Nb2N (P-31m), dissolved Au, rich limits set by the pure elements or spontaneous vacancies, ignoring other compounds
functional: RPBE on r²SCAN geometries
remark: the same calculation in r2SCAN missed its lab check
equilibrium activation energy of diffusion by Nb vacancies, from its most stable site (Nb-rich): 5.41 eV
equilibrium activation energy of diffusion by Nb vacancies, from its most stable site (N-rich): 4.19 eV